Simulation summary

tetragonal BaTiO₃(100) deposited on Ba₂PdF₆(100)
functional: r2SCAN+rVV10
work of interfacial separation: 1.57 J/m^2
interface dipole: 0.97 eV

Sc₄IrBi (P2₁/m, #11), 193Ir nuclear gamma resonance (NGR) spectrum
functional: r²SCAN
nuclear quadrupole splitting of Ir: -1.60 mm/s
EFG tensor eigenvalue Vzz for Ir: -10.4 ×10²¹ V/m²
asymmetry parameter of the electric field gradient at Ir: 0.01

Ti3PtZn2 (P4mm)
functional: r²SCAN
EFG tensor eigenvalue Vzz for Pt: -15.2 ×10²¹ V/m²
asymmetry parameter of the electric field gradient at Pt: 0.00

Sc₄Pd₂AuIn (R3̄m, #166)
functional: r²SCAN
Au NQCC (absolute value): 84.1 MHz
highest zero-field quadrupole resonance frequency of the Au nuclei: 42.0 MHz

Ca₂Ti₃O₈ (C2/m, #12), H at an interstitial site
functional: DD-RSH-CAM
remark: further charges may be stable
charge-state transition level (0/-) referenced to the VBM: 5.85 eV
charge-state transition level (0/-) under the CBM: 0.01 eV

KCuHfS3 (Cmcm)
functional: HSE06 with spin–orbit coupling
thermoelectric power of the undoped crystal at 900 K: -16 μV/K

BaIrGe (P2₁3, #198), 193Ir nuclear gamma resonance (NGR) spectrum
functional: r²SCAN
nuclear quadrupole splitting of Ir: 3.99 mm/s
EFG tensor eigenvalue Vzz for Ir: 25.9 ×10²¹ V/m²
asymmetry parameter of the electric field gradient at Ir: 0.00

junction between Si₀.₄₀₆₂₅Ge₀.₅Sn₀.₀₉₃₇₅ and Ge on Ge(001)
functional: HSE06 with spin–orbit coupling
remark: the electron barrier from the first layer into the second missed its lab check
electron barrier from Si₀.₄₀₆₂₅Ge₀.₅Sn₀.₀₉₃₇₅ into Ge: 0.058 eV
hole barrier from Si₀.₄₀₆₂₅Ge₀.₅Sn₀.₀₉₃₇₅ into Ge: -0.205 eV
calculated band gap Eg of Si₀.₄₀₆₂₅Ge₀.₅Sn₀.₀₉₃₇₅: 0.863 eV

PtSnSe (Pca2₁, #29), N on the Se site
functional: HSE
charge-state transition level (0/-) referenced to the VBM: 0.46 eV
charge-state transition level (0/-) under the CBM: 0.19 eV

nickel gallium sulfide (C2, #5)
functional: r2SCAN shifted to the HSE06 gap
calculated absorption onset relative to the band gap: 0.36 eV
limiting efficiency of a 0.5-micrometre-thick solar cell based on the direct absorption spectrum: 10.9 %

MoMn2PtN (P4/mmm)
functional: r2SCAN with spin–orbit coupling
Mn orbital moment for magnetization along the c axis: 0.007 Bohr magnetons
orbital moment of Mn for a-axis magnetisation: 0.023 Bohr magnetons

Li₃IrH₄ (Cmcm, #63)
functional: r2SCAN shifted to the HSE06 gap
refractive index extrapolated to infinite wavelength: 3.70
real refractive index (589 nm): 1.65

Cu₂ZnSiTe₄(001) on LaAsTe(101)
functional: r2SCAN+rVV10 with HSE06 band edges
remark: this method missed its lab check
hole barrier from Cu₂ZnSiTe₄ into LaAsTe: -0.08 eV

I41md NbAs(001) on Pa-3 PtP2(100)
functional: r2SCAN+rVV10
interface dipole: -0.85 eV

BaSrGe (Pnma, #62)
functional: HSE06 with spin–orbit coupling
undoped b-axis Seebeck coefficient at 300 K: -23 μV/K

Ba2Ag3AuGa4 (P-4m2), 197Au Mössbauer spectrum
functional: r²SCAN
nuclear quadrupole splitting of Au: 1.48 mm/s
EFG tensor eigenvalue Vzz for Au: 13.9 ×10²¹ V/m²
asymmetry parameter of the electric field gradient at Au: 0.00

Nb₂Mn₃Ru (P6₃/mmc, #194)
functional: r2SCAN with spin–orbit coupling
m_orb(Nb) for M ∥ [−0.02 1 0]: -0.003 Bohr magnetons
m_orb(Mn) for M ∥ [−0.02 1 0]: 0.013 Bohr magnetons
m_orb(Ru) for M ∥ [−0.02 1 0]: 0.001 Bohr magnetons
m_orb(Nb) for M ∥ [1 0.52 0]: -0.004 Bohr magnetons
m_orb(Mn) for M ∥ [1 0.52 0]: 0.009 Bohr magnetons
m_orb(Ru) for M ∥ [1 0.52 0]: 0.013 Bohr magnetons

Cs₈Au₂S₃ (Cmmm, #65)
functional: r2SCAN+rVV10
EFG tensor eigenvalue Vzz for Au: -2.89 ×10²¹ V/m²
asymmetry parameter of the electric field gradient at Au: 0.25
Au NQCC (absolute value): 38.2 MHz
highest zero-field quadrupole resonance frequency of the Au nuclei: 19.3 MHz

HfAgAu (I4mm, #107)
functional: r²SCAN
Curie temperature: 70 K
mean-field estimate of the ordering temperature: 98 K
magnon energy bandwidth: 274 meV

Cu₂CdSiS₄ (I4̄2m, #121), hole carriers
functional: HSE06 with spin–orbit coupling
600 K Seebeck coefficient when doped to 1e+18 carriers per cubic centimeter: 740 μV/K
600 K Seebeck coefficient when doped to 1e+19 carriers per cubic centimeter: 542 μV/K
600 K Seebeck coefficient when doped to 1e+20 carriers per cubic centimeter: 347 μV/K
600 K Seebeck coefficient when doped to 1e+21 carriers per cubic centimeter: 171 μV/K

Ge/GaP0.625Sb0.375 on Ge(110)
functional: HSE06 with spin–orbit coupling
remark: this method failed a lab check: barrier for electrons
electron barrier from Ge into GaP₀.₆₂₅Sb₀.₃₇₅: 0.327 eV

AgAlTe₂(110) on BiOF(001)
functional: r2SCAN+rVV10 with HSE06 band edges
remark: this method missed its lab check
electron barrier from BiOF into AgAlTe₂: 0.99 eV

B-tantalum pentoxide (C2/c, #15), Nb on the Ta site, optimal growth conditions for forming the defect
functional: r2SCAN with HSE06 band edges
remark: further charges may be stable
defect formation energy at mid-gap: 0.11 eV

In₂BiSb (I4̄2d, #122)
functional: r2SCAN+rVV10
N(EF) with SOC: 0.011 per eV per atom

NdAu3Al7 (R-3c), 197Au Mössbauer spectrum
functional: r²SCAN
nuclear quadrupole splitting of Au: -0.75 mm/s
EFG tensor eigenvalue Vzz for Au: -6.41 ×10²¹ V/m²
asymmetry parameter of the electric field gradient at Au: 0.79

bixbyite indium oxide (Ia3̄, #206), Hf on the In site, 24d site (0.28, 0, 0.25)
functional: r2SCAN with HSE06 band edges
remark: further charges may be stable; Its formation energy is below zero at every Fermi level, so either the crystal takes up this defect in bulk, or a competing phase that would limit it isn't listed
charge-state transition level (+/0) referenced to the VBM: 2.57 eV

SrPdAuIn₂ (P4/nmm, #129)
functional: r²SCAN
EFG tensor eigenvalue Vzz for Au: -2.66 ×10²¹ V/m²
asymmetry parameter of the electric field gradient at Au: 0.00
Au NQCC (absolute value): 35.2 MHz
highest zero-field quadrupole resonance frequency of the Au nuclei: 17.6 MHz

La2CuNiO6 (R-3)
functional: r²SCAN
⟨μ_spin(Cu)⟩ including induced moments: 1.19 Bohr magnetons
⟨μ_spin(Ni)⟩ including induced moments: 0.19 Bohr magnetons

CaMn₂AsO₄ (C2, #5)
functional: r2SCAN+U
average partial charge on calcium by Bader partitioning: 1.58 e
average partial charge on manganese by Bader partitioning: 1.44 e
average partial charge on arsenic by Bader partitioning: 1.08 e
average partial charge on oxygen by Bader partitioning: -1.38 e

Pnnm FeSe2(101) on Im-3 IrAs3(100)
functional: r2SCAN+rVV10 with HSE06 band edges
hole barrier from FeSe₂ into IrAs₃: -1.03 eV
electron barrier from IrAs₃ into FeSe₂: -0.20 eV

CdZn₄Se₅ (R3m, #160)
functional: r2SCAN with spin–orbit coupling
electrical conductivity per relaxation time σ/τ of the undoped material at 600 K: 1.3e-05 ×10¹⁸ per Ω m s

monoclinic HfO2 (P21/c), Ta on Hf's site
functional: r2SCAN with HSE06 band edges
charge-state transition level (0/-) under the CBM: 0.67 eV
charge-state transition level (-/2-) under the CBM: 0.02 eV